Calculated properties

Task: estimate the r2SCAN result for Cs$_5$Rb$_{10}$Cu$_{15}$SbO$_4$(AsO$_4$)$_9$ (Cm).
Answer: shear modulus 14 GPa and elastic modulus 34 GPa

Task: estimate the r2SCAN result for CaRhPdSi (calcium rhodium palladium silicide) (Cmcm).
Answer: shear modulus 46 GPa and elastic modulus 123 GPa

Q: What does r2SCAN give for NaInSnO$_4$ (sodium indium tin oxide) (Pmc2$_1$)?
A: The shear modulus is 64 GPa and the elastic modulus is 165 GPa.

Q: What does r2SCAN give for PtSbTe (P2$_1$3)?
A: The shear modulus is 43 GPa and the elastic modulus is 113 GPa.

Task: estimate the r2SCAN result for NaCeGe$_2$N$_4$ (I$\bar{4}$).
Answer: shear modulus 63 GPa and elastic modulus 161 GPa

Q: What does PBEsol give for the Na-Rh-In compound NaRh$_5$In$_4$ (C2/m)?
A: The shear modulus is 69 GPa and the elastic modulus is 180 GPa.

Task: estimate the r2SCAN result for Sr$_2$Ru$_2$Al$_2$B (strontium ruthenium aluminum boride) (I4/mmm).
Answer: shear modulus 41.9 GPa and elastic modulus 97.7 GPa

Task: estimate the r²SCAN+rVV10 result for Cs$_2$Sc$_9$Te$_{12}$ (cesium scandium telluride) (P$\bar{3}$1m).
Answer: shear modulus 20 GPa and elastic modulus 51 GPa

Task: estimate the r2SCAN result for ordered Cs$_{0.75}$K$_{2.25}$B$_6$O$_{10}$Br (Cm).
Answer: shear modulus 36 GPa and elastic modulus 90 GPa

Task: estimate the r2SCAN result for Cu$_5$Au$_4$Si (copper gold silicide) (Cmmm).
Answer: shear modulus 28 GPa and elastic modulus 79 GPa

Task: estimate the r²SCAN+rVV10 result for Bi$_3$O$_4$Cl (P2/c).
Answer: shear modulus 22 GPa and elastic modulus 57 GPa

Q: What does r2SCAN give for Th$_3$Si$_2$ (thorium silicide) (P4/mbm)?
A: The shear modulus is 52 GPa and the elastic modulus is 132 GPa.

Q: What does r2SCAN give for Y2FeGaO6 (P31m)?
A: The shear modulus is 77 GPa and the elastic modulus is 200 GPa.

Task: estimate the r²SCAN+rVV10 result for Mn$_4$O$_4$(HF)$_2$(H$_5$O$_2$)(OH)$_4$F$_5$ (P$\bar{1}$).
Answer: shear modulus 29 GPa and elastic modulus 72 GPa

Q: What does r²SCAN+rVV10 give for AcThO$_2$N (P$\bar{3}$m1)?
A: The shear modulus is 44 GPa and the elastic modulus is 118 GPa.

Q: What does r2SCAN give for Li13Pd10H13 (Pmmm)?
A: The shear modulus is 31 GPa and the elastic modulus is 77 GPa.